First-principles data

a-Si<sub>3</sub>N<sub>4</sub> slab terminated by NH<sub>2</sub> (4.3 nm⁻²) and NH (4.3 nm⁻²), reaction N-H* + Ru(EtCp)2 → N-Ru(EtCp)* + EtCpH (Ru(EtCp)2 = bis(ethylcyclopentadienyl)ruthenium) at a full inhibitor layer of dichlorodimethylsilane (bound by SiMe2Cl2 + H* → SiC2H6Cl* + HCl; 2.6 per nm²), lateral cell area: 1.16 nm² by HSE06-D3(BJ)//r²SCAN+rVV10 (remark: not checked against measurements; its edge-sharing tetrahedra may be unusually reactive; one patch of a glass that a learned potential made; the separated products may be too high; the slab has a lower form) => reaction energy (from the separated reactants to the separated products) 2.14 eV
the reaction CH3OH* → CH3* + OH* on Mo(110) precovered with 7.1 F per nm², 1.12 nm² cell by r²SCAN+rVV10//rev-vdW-DF2 (remark: not checked against measurements; the layer rearranges into a higher form than its reference, and a lower one may exist) => reaction energy (each species adsorbed separately) -1.60 eV
α-AlF3(01-12) at its fivefold site, ligand transfer F* + TiCl4 → Cl* + TiFCl3, which hands Cl to a top Al atom (originally bonded to 5 F), 1.92 nm² cell by HSE06-D3(BJ)//r²SCAN+rVV10 (remark: not checked against measurements; the ligand ends on another atom) => reaction energy (from the separated reactants to the separated products) 0.11 eV, desorption energy of the gaseous product 0.49 eV
the reaction SiIN(CH3)2* → SiN(CH3)2* + I* on Si-terminated tetragonal MoSi2(112) by rev-vdW-DF2 (remark: not checked against measurements) => reaction energy (each species adsorbed separately) -0.08 eV
amorphous SiO<sub>2</sub> with 4.1×10¹⁴ OH/cm², reaction [C2H3O2]* + Hf(NO3)4 → NO3* + [C2H3O2]Hf(NO3)3 at a full inhibitor layer of acetic acid (bound by AcOH + OH* → C2H3O2* + H2O; 3.4 per nm²), lateral cell area: 1.45 nm² by r²SCAN+rVV10 (remark: not checked against measurements; one patch of a glass that a learned potential made; the slab has a lower form) => reaction energy (from the separated reactants to the adsorbed products) -0.93 eV, reaction energy (from the separated reactants to the separated products) 0.27 eV
decomposition of adsorbed cyclic CH(SiCl<sub>2</sub>)CHCHCHCH to adsorbed cyclopentadienyl and adsorbed SiCl<sub>2</sub> on the silicon-terminated (011) surface of IrSi (axes ordered b < a < c) by r²SCAN+rVV10//rev-vdW-DF2 (remark: not checked against measurements) => reaction energy (each species adsorbed separately) 0.39 eV
fluorinated β-Ga2O3(010), with 11.6 F per nm², ligand transfer F* + Al(CH3)3 → CH3* + AlF(CH3)2, which hands CH3 to a top Ga atom (originally bonded to 3 F and 2 O), 1.37 nm² cell by r²SCAN+rVV10 (remark: not checked against measurements; the surface is metastable, as it has a lower form) => reaction energy (from the separated reactants to the separated products) -1.12 eV, reaction energy (from the separated reactants to the adsorbed products, before desorption) -2.93 eV, desorption energy of the gaseous product 1.81 eV
amorphous Al<sub>2</sub>O<sub>3</sub> with 7.2×10¹⁴ OH/cm², reaction [C2H3O2]* + Mo(PhEt)2 → [C2H3O2]Mo(PhEt)* + PhEt (Mo(PhEt)2 = bis(ethylbenzene)molybdenum) at a full inhibitor layer of acetic acid (bound by AcOH + OH* → C2H3O2* + H2O; 5.4 per nm²), lateral cell area: 1.11 nm² by r²SCAN+rVV10 (remark: not checked against measurements; one patch of a glass that a learned potential made; the reference layer relaxed to a lower form; the slab has a lower form) => reaction energy (from the separated reactants to the separated products) 0.98 eV
loss of one H atom from adsorbed AlH<sub>3</sub>Cl to the Al/Ni-terminated NiAl(110) surface, leaving AlH<sub>2</sub>Cl* and H* by r²SCAN+rVV10//rev-vdW-DF2 (remark: this method puts whole depositions too far uphill) => reaction energy (each species adsorbed separately) -0.14 eV
splitting of Al(C<sub>2</sub>H<sub>5</sub>)F<sub>2</sub>* into AlF<sub>2</sub>* and C<sub>2</sub>H<sub>5</sub>* on the RuAl(100) surface with aluminum as the outermost layer by rev-vdW-DF2 (remark: this method puts whole depositions too far uphill) => reaction energy (each species adsorbed separately) 0.75 eV
formation of surface-bound C<sub>6</sub>H<sub>6</sub> and O from adsorbed cyclo[CH(O)CHCHCHCHCH] on Rh(211) by r²SCAN+rVV10//rev-vdW-DF2 (remark: not checked against measurements; the slab's lower magnetic state isn't used) => reaction energy (each species adsorbed separately) -1.18 eV
loss of one H atom from adsorbed CH<sub>3</sub>CH(CH<sub>3</sub>)CH<sub>3</sub> to the Al/Co-terminated CoAl(110) surface, leaving CH<sub>3</sub>CH(CH<sub>2</sub>)CH<sub>3</sub>* and H* by rev-vdW-DF2 (remark: not checked against measurements) => reaction energy (each species adsorbed separately) -0.19 eV
the reaction Ru(cyclo[CCHCHCHCH])* → Ru* + cyclo[CCHCHCHCH]* on Ru(10-11) by r²SCAN+rVV10//rev-vdW-DF2 (remark: this method puts whole depositions too far uphill) => reaction energy (each species adsorbed separately) -0.01 eV
amorphous SiCN:H dielectric whose H atomic fraction is 39% (represented by Si<sub>36</sub>N<sub>22</sub>C<sub>28</sub>H<sub>54</sub>), reaction Si-CH3 + H2O → Si-OH + CH4 of one molecule with one Si-CH3 bond, minimum encountered when sampling such bonds by rev-vdW-DF2 on r²SCAN+rVV10 geometries (remark: the same calculation in r2SCAN+rVV10 missed its lab check on reaction energies; the glass is a bond-switching model) => reaction energy (from the free gas and the empty glass, with the by-product removed to the gas, negative if favourable) -1.67 eV
cleavage of CNH<sub>2</sub>* into NH<sub>2</sub>* and adsorbed carbon on θ-CuAl<sub>2</sub>(001) terminated by Al by rev-vdW-DF2 (remark: not checked against measurements) => reaction energy (each species adsorbed separately) -1.03 eV
surface reaction NHNH(ads) → NHN(ads) + H(ads) on the Mo/N-terminated (001) plane of β-Mo<sub>2</sub>N by optB88-vdW//rev-vdW-DF2 (remark: not checked against measurements) => reaction energy (each species adsorbed separately) -0.03 eV
the reaction CHC* → CH* + C* on Si-terminated HfSi(210) (axes b < c < a) by rev-vdW-DF2 (remark: not checked against measurements; the surface itself rearranges) => reaction energy (each species adsorbed separately) 0.47 eV
the reaction HCN* → CH* + N* on Si-terminated ZrSi2(021) (axes c < a < b) by rev-vdW-DF2 (remark: not checked against measurements) => reaction energy (each species adsorbed separately) -1.09 eV
SiIOC(CH<sub>3</sub>)(CHC(CH<sub>3</sub>)(O))* → acac* + SiI* on Ni/Si-terminated NiSi(111), acac: acetylacetonate by r²SCAN+rVV10//rev-vdW-DF2 (remark: not checked against measurements) => reaction energy (each species adsorbed separately) -0.76 eV
the reaction SiH3N(C(CH3)(NCH(CH3)2))(CH(CH3)2)* → SiH2N(C(CH3)(NCH(CH3)2))(CH(CH3)2)* + H* on Ni-terminated δ-Ni2Si(100) (axes b < a < c) by optB88-vdW//rev-vdW-DF2 (remark: not checked against measurements) => reaction energy (each species adsorbed separately) -0.22 eV
reaction TiCl<sub>4</sub>* + SiH<sub>3</sub>* → TiCl<sub>3</sub>* + SiH<sub>3</sub>Cl* on the Si-terminated C54-TiSi<sub>2</sub>(111) surface by r²SCAN+rVV10//rev-vdW-DF2 (remark: this method puts whole depositions too far uphill; a pose with a barely broken bond is lower) => reaction energy (each species adsorbed separately) 0.33 eV
amorphous MoO<sub>3</sub> with an OH density of 4.1 nm⁻², as a model of native Mo oxide, reaction Hf(NMe2)4 → Hf(NMe2)3* + NMe2* (Hf(NMe2)4 = tetrakis(dimethylamido)hafnium) at a full inhibitor layer of (dimethylamino)trimethylsilane (bound by SiMe3(NMe2) + H* → SiC3H9* + C2H7N; 2.7 per nm²), less one molecule per cell,, lateral cell area: 1.46 nm² by r²SCAN+rVV10 (remark: not checked against measurements; one patch of a glass that a learned potential made) => reaction energy (from the separated reactants to the adsorbed products) -1.24 eV
otherwise H-covered Si(001)-2×1 with unrebonded SB steps, reaction Br* + H* → HBr(g) (recombinative desorption) at two neighbouring atoms of a step's edge (Si-Br and Ge-H), 4.73 nm² cell by HSE06-D3(BJ)//r²SCAN+rVV10 (remark: not checked against measurements; a state with two lone dangling bonds may have a lower, spin-polarized form; its electronic state is in doubt) => reaction energy (to the separated products) 2.97 eV
Cu2O(100) with 5.6 bridging OH per nm² (a model of copper's native oxide), reaction HfCl4 → HfCl3* + Cl* at a full inhibitor layer of (dimethylamino)trimethylsilane (bound by SiMe3(NMe2) + H* → SiC3H9* + C2H7N; 2.8 per nm²), less one molecule per cell,, 1.43 nm² cell by r²SCAN+rVV10 (remark: not checked against measurements) => reaction energy (from the separated reactants to the adsorbed products) -1.93 eV